Calculated properties

HZO (HfZrO4) in Pc, (Ta_Hf–Al_Zr) defect complex, polar orthorhombic phase, Hf and Zr in alternate (001) planes, charge -2 / r2SCAN (remark: such values missed their lab check) / O 1s XPS binding energy shift from the pristine host (initial-state approximation, one atom 0.7 Å away from the defect center) 0.07 eV / O 1s XPS binding energy shift from the pristine host (initial-state approximation, one atom 2.1 Å away from the defect center) -0.46 eV / O 1s XPS binding energy shift from the pristine host (initial-state approximation, one atom 2.3 Å away from the defect center) -0.20 eV / O 1s XPS binding energy shift from the pristine host (initial-state approximation, one atom 2.6 Å away from the defect center) -0.32 eV / O 1s XPS binding energy shift from the pristine host (initial-state approximation, one atom 2.8 Å away from the defect center) -0.63 eV / initial-state O 1s core-level shift (CLS, binding-energy scale) from the perfect lattice for one atom in the shell 3.0 Å from the defect center, ranked 3rd of the shell's 3 site classes by decreasing value -0.82 eV